Calculated properties

compound & space group & case & method & remark & principal component of A(¹⁴N) with the smallest absolute value [MHz] & intermediate-magnitude principal value of the ¹⁴N hyperfine tensor [MHz] & principal ¹⁴N hyperfine coupling constant of largest magnitude [MHz] & part of the ¹⁴N hyperfine constant a$_{iso}$ due to core-electron spin polarization [MHz] \\
\hline
hexagonal lanthana & P$\bar{3}$m1 & Zr$_{\mathrm{La}}$-N$_{\mathrm{O}}$ complex, charge +1, spin 1/2, on the O site with 6 La at a mean 2.73 Å, about C1 symmetry, nucleus: N with 1 Zr at 2.34 Å, 5 La at 2.64 to 3.26 Å and 1 O at 2.65 Å, part of the defect and with the most spin & HSE & this charge is never the stable one & -18.7 & -19.4 & 87.9 & -37.4 \\